[rVV10] Na2Ti2As2O in I4/mmm: spin moment of Ti = 0.14 μB
[optB88-vdW] TiAu2 in I4/mmm: spin moment of Ti = 0.48 μB
[PBE+U] half-Heusler TiNiSb: spin moment of Ti = 0.00 μB
[MS2] Ti4O7 in P-1: spin moment of Ti = 0.34 μB
[HSEsol] TiOBr (titanium oxybromide) in Pmmn: spin moment of Ti = 0.67 μB
[MS2] γ-titanium aluminide in P4/mmm: spin moment of Ti = 0.37 μB
[r²SCAN] rhombohedral titanium trifluoride in R-3c: spin moment of Ti = 0.73 μB
[HSEsol] B2 TiCo: spin moment of Ti = 0.47 μB, spin moment of Co = 1.71 μB
[revPBE+D3] TiFe in Pm-3m: spin moment of Ti = 0.00 μB, spin moment of Fe = 0.00 μB
[vdW-DF2] TiMn2 Laves phase: spin moment of Ti = 0.07 μB, spin moment of Mn = 0.60 μB
[BLYP] Na2Ti2Sb2O in I4/mmm: spin moment of Ti = 0.36 μB